Calculated properties

| compound | case | method | result |
|---|---|---|---|
| 2-atom Pd cluster on the bare TaC(100) surface | lowest-energy flat-lying configuration | r2SCAN+rVV10 | r_min(Pd-Pd) within the cluster 2.68 angstrom; distance to the nearest surface C atom 1.98 angstrom; net Bader charge of the cluster -0.62 e; sum of the Hirshfeld spin moments of the cluster atoms 0.0 Bohr magnetons; cluster–substrate binding energy excluding the relaxation of the detached cluster (positive = bound) 6.46 eV |
| Pd_5 on the (101) surface of α-cristobalite SiO2 bearing 4.9 F atoms per nm² | minimum-energy piled-up or vertical arrangement | r2SCAN+rVV10 | r_min(Pd-Pd) within the cluster 2.53 angstrom; distance to the nearest surface O atom 2.34 angstrom; net Bader charge of the cluster 0.07 e; sum of the Hirshfeld spin moments of the cluster atoms 2.0 Bohr magnetons; cluster–substrate binding energy excluding the relaxation of the detached cluster (positive = bound) 1.05 eV |